Calculated properties

We ran Stillinger-Weber (force field) on ordered CdS0.5Se0.5 (R3m, No. 160) (+1.5% biaxial strain in the (0001) plane) and found that its energy relative to the unstrained cell is 4.505 meV/atom and its mean in-plane stress, positive in tension is 1.798 GPa.